Calculated properties

Q: What does r2SCAN give for Sr₂Zn₃Al₅ (#72)?
A: The K_0 is 61 GPa.

Q: What does r2SCAN+rVV10 give for EuCuBi (P63/mmc)?
A: The K_0 is 51 GPa.

Q: What does r2SCAN give for Ti₂Fe₂RhIrAl₂ (#115)?
A: The K_0 is 221 GPa.

Task: estimate the r2SCAN result for MgCu₃Al₂ (#123).
Answer: K_0 108 GPa

Task: estimate the r2SCAN result for vimsite (CaB₂O₂(OH)₄).
Answer: K_0 77 GPa

Q: What does r2SCAN+U give for CaMgVF₆ (#163)?
A: The K_0 is 81 GPa.

Task: estimate the r2SCAN result for Y₆C₃Te₂ (#12).
Answer: K_0 77 GPa

Task: estimate the r2SCAN result for FeCo₅Ga₂ (#139).
Answer: K_0 180 GPa